DFT results

1. La4AuGe3 (Pmm2): r2SCAN crystallographic density D_x 7.32 g/cm³